Crystal, System, Method, Remark, "Intrinsic coercive field for forward switching, from the steepest slope of the energy path [MV/cm]", "Intrinsic coercive field for backward switching, from the steepest slope of the energy path [MV/cm]"
polar orthorhombic (Pca21) Hf0.5Zr0.5O2 with Ti on 6.25% of the cation sites, "(111) film at -2% biaxial strain, one quasi-random Hf15Zr15Ti2O64 cell, uniform polarization reversal with oxygen crossing the cation planes, through Pbcm", LDA, the same calculation in r2SCAN+rVV10 missed its lab check; real films switch at far lower fields, 15.4, 15.0